{"compound": "Ba2Gd2Co6B6Br", "space_group": "P4/nmm, tetragonal", "method": "r2SCAN", "atomic volume [A^3/atom]": 15.8}
{"compound": "ThOs2P2", "space_group": "Pnma", "method": "r2SCAN", "atomic volume [A^3/atom]": 16.6}